First-principles data

## a-Si₃N₄ with 4.3 NH₂/nm² and 4.3 NH/nm², etch step (*N)SiF3 + HF(g) + HF(g) → *NH + HF(g) + SiF4(g) (HF breaking the last Si-N back bond, with a second HF as the proton's relay; once the site has reacted with 2 HF; the site also has a dative bond to *NH2), at the Si that starts bonded to F at 1.61, F at 1.61, F at 1.63, N at 1.73 and N at 2.15 Å, whose 1.73 Å bond breaks, 1.16 nm² cell
HSE06-D3(BJ)//r²SCAN+rVV10 with a ωB97M-V cluster correction results
remark: not checked against measurements; one patch of a glass that a learned potential made; one site of one small amorphous model; the surface is metastable, as it has a lower form
energy of co-adsorption of both molecules prior to reaction (exothermic negative): -1.40 eV

## amorphous GaZnO_x (Ga/Zn = 5/1), O atom (bonded to 2 Ga and 1 Zn; 3.15 Å from the defect) at interstitial H (charge +1; as a hydroxyl; nearest metals Ga at 2.3 Å, Zn at 2.4 Å, Zn at 2.8 Å, Ga at 3.0 Å and Ga at 3.3 Å)
HSE06 on r²SCAN geometries results
remark: such values missed their lab check; a learned potential made the glass
¹⁷O QCC (C_Q): 5.65 MHz

## amorphous In-Ga-Zn-O (In:Ga:Zn = 2:1:3), O atom (neighbours Zn at 1.86 Å (which has 4 O), Ga at 2.01 Å (5 O), Zn at 2.02 Å (4 O), Zn at 2.36 Å (4 O); 2.51 Å from the defect) at interstitial H (charge -1; as H on metal; nearest metals Zn at 1.6 Å, Zn at 1.7 Å, Zn at 2.8 Å, Zn at 2.8 Å and Ga at 3.0 Å)
r²SCAN results
remark: not checked against measurements; a learned potential made the glass; usually not the lowest form at this charge; without the cell's charged background, about 0.2 eV higher per unit of positive charge; with the core hole its sign may differ
initial-state O 1s core-level binding energy shift relative to the O average in the defect-free film: -0.18 eV
O 1s binding energy shift without final-state effects, relative to the same atom in the absence of the defect: -0.64 eV

## B diffusion along the coincidence interface of Cu(111) with Ti-terminated TiN(111), matched at 4:3 surface cells, rotated by 30°, TiN strained by -2.4% and -2.4%
r²SCAN results
remark: this method missed its lab check; an idealized interface
relative energy of substitutional B, referenced to the most stable B state there: 0.32 eV
energy of interstitial B above the most favourable B configuration there: 0.00 eV

## cubic carborundum (#216), Ta substituting for Si at the Si core of a 30° Shockley partial, Burgers vector 1/6⟨112⟩, line along ⟨110⟩, glide plane (111), core structure: glide set, with its core atoms paired along the line, one defect per 12.3 Å of line
r²SCAN results
nearest-neighbor distance of Ta in bulk, q = +1: 2.02 Å
net charge on the tantalum atom from Löwdin population analysis, for the bulk defect with total charge +1: 1.25 e

## Si–O scission in Si(OH)₃-OH by H₃PO₄(aq), 1 further explicit water, etchant at 1 mol/L, associative path
DLPNO-CCSD(T)/CBS//B3LYP-D4 plus ωB97M-V/SMD solvation results
remark: this method missed its lab check; in ωB97M-V/SMD it lies below a neighboring minimum, so is no barrier from that side
Gibbs free energy difference ΔG at 25 °C of transition state 1 (Si-O formation accompanied by H transfer) with respect to the sum of the isolated reactants: 55.7 kJ mol⁻¹

## clean (111) surface of silicon in its 2×2 adatom reconstruction, reaction GeH3SiH3(g) → GeH2SiH3* + H* (dissociative adsorption; GeH2SiH3 goes to the Si adatom and H to the Si rest atom) at an adatom and the nearest rest atom (bare Si and bare Si), 1.54 nm² cell
transition-state theory on HSE06-D3(BJ)//r²SCAN+rVV10 results
remark: r2SCAN+rVV10 missed its lab check on barriers
log10 k (s⁻¹) for barrier crossing from the adsorbed state, 800 °C: 10.8
log10 k (s⁻¹) for barrier crossing from the adsorbed state, 1000 °C: 11.0

## gaseous W(CO)5(py), name: pentacarbonyl(pyridine)tungsten
binary-encounter-Bethe (BEB) theory on G0W0 levels//ωB97X-D3(BJ) results
remark: not checked against measurements
electron-impact TICS at 50 eV: 32.5 Å²
electron-impact TICS at 70 eV: 35.0 Å²
electron-impact TICS at 100 eV: 34.7 Å²
electron-impact TICS at 200 eV: 28.4 Å²
electron-impact TICS at 500 eV: 17.1 Å²
electron-impact TICS at 1000 eV: 10.5 Å²